DFT results

oxidative attack of aqueous H2O2, accompanied by the F⁻ ion, on the Ge–Si bond of the SiGe model cluster Ge(SiH3)(OH)2-SiH3, multi-step oxidation pathway, 3 extra explicit waters, 1 mol L⁻¹ pre-associated etchant | ωB97M-V/SMD//B3LYP-D4 (remark: this method missed its lab check; the change with temperature is unreliable; ωB97M-V's barriers for Ge and SiGe are far above those from measured etch rates) | activation free energy at 80 °C (largest rise from the reactants or any earlier minimum): 79.6 kJ/mol | log₁₀(k_TST/s⁻¹) per bond (80 °C, [preassociated etchant] = 1 M): 1.1
β-Si3N4(0001) with 6.0 NH2 and 6.0 NH per nm², etch step (*N)2(*NH)Ge(NH2) + HF(g) + H2O(g) → (*N)2(*NH)GeF + H2O(g) + NH3(g) (HF replacing NH2, with H2O as the proton's relay; Ge in place of the reacting Si atom), 1.50 nm² cell | HSE06-D3(BJ)//r2SCAN+rVV10 (remark: not checked against measurements) | combined adsorption energy E_ads of both molecules in the pre-reaction complex (negative if favourable): -1.29 eV | reaction energy from separated reactants to separated products: -0.53 eV | ΔE (separated reactants → adsorbed products): -1.25 eV | total desorption energy of the two gaseous products: 0.72 eV
CoF(ads) on Co(0001) | RPBE//rev-vdW-DF2 (remark: the same calculation in rev-vdW-DF2 missed its lab check) | formation energy, ΔE_form, using solid Co, HF gas and H2 gas as references: 0.18 eV
Ta-doped stepped Ru(10-15) (one dopant atom on the Ru site 3.9 Å below the surface) | RPBE on rescaled rev-vdW-DF2 geometries (remark: the same calculation in rev-vdW-DF2 missed its lab check on pure metals) | Ta-for-Ru substitution energy vs. solid tantalum and ruthenium: -0.88 eV
gas-phase reaction HfF4 + N2H4 → Hf(NH2NH)F3 + HF | ωB97X-D3(BJ) | internuclear separation of the reacting Hf–F bond in the first reactant: 1.90 angstrom | Mayer's bond order for the reacting hafnium-fluorine bond in the first-listed reactant: 0.98 | first reactant's Hirshfeld charge on hafnium: 1.07 e | length of the reacting H–N bond in the second reactant: 1.02 angstrom | Mayer bond order in reactant 2 of the H–N bond involved in the reaction: 0.99
V_O plus 2 N replacing 2 neighboring O, near the a-SiO2/a-InGaZnO4 heterointerface, distance from interface 1 into the amorphous InGaZnO4: 1.3 Å | DFT (r2SCAN) (remark: one site in one model; the glass itself may hold the carrier; the defect moves or rebonds away from this site; a nearby site is lower; a lower state of another sort isn't counted; includes a wider rearrangement of the stack; an unsure charge correction; the same calculation in HSE06 missed its lab check) | Fermi level above the amorphous InGaZnO4 VBM at which charge states +4 and +3 have equal formation energy: 0.52 eV
gas-phase ligand-exchange reaction TaBr5 + Al(CH3)3 → Ta(CH3)Br4 + Al(CH3)2Br | CCSD(T)//ωB97X-D3(BJ) (remark: not checked against measurements) | enthalpy of reaction at 298 K: -43.5 kJ/mol
gas-phase dissociative electron attachment e⁻ + GeF4(NMe3) → GeF3(NMe3)⁻ (as loosely held pieces) + F | ωB97M-V//ωB97X-D3(BJ) (remark: not checked against measurements) | thermodynamic threshold energy at 0 K: 2.11 eV
a Si dangling bond (backed by two C and one N) near the interface of nitrided SiO2 on 4H-SiC(11-20), 0.6 Å into the 4H-SiC from interface 1, total charge 0, reaction: Si• + HF → Si-F + H | LC-ωPBE (remark: one path at one site in one model; not checked against measurements) | IS energy referenced to the separated reactants, neutral dangling bond and gas-phase HF: 0.12 eV | ETS − E(DB⁰) − E(HF, gas): 0.92 eV | total-energy change from separated reactants to separated products: -0.77 eV
3C-silicon carbide, Cd_C, defect density 1e20 cm-3, +1 charge state, 3 unpaired spins, electron-phonon scattering not included | r2SCAN + T-matrix and Boltzmann transport (remark: this method missed its lab check on dopants that give free carriers; the defect's scattering is probably a little low; leaves out scattering by the defect's spin or reorientation; may not be converged in the phonon mesh) | phonon thermal conductivity at 300 K with defect-induced force-constant changes but no mass difference: 247 W m-1 K-1
dissociation of adsorbed C2H2 into CHC* and H* on Al-terminated θ-CuAl2(001) | rev-vdW-DF2 (remark: this method missed its lab check) | barrier height from the adsorbed reactant to the transition state: 1.57 eV | transition-state energy referenced to the vapour-phase reactant: -0.65 eV
the gas-phase dissociative ionization e⁻ + IrO2Cl → IrOCl + O⁺ + 2 e⁻ | r2SCAN-D4//ωB97X-D3(BJ) (remark: not checked against measurements) | thermodynamic threshold energy at 0 K: 18.92 eV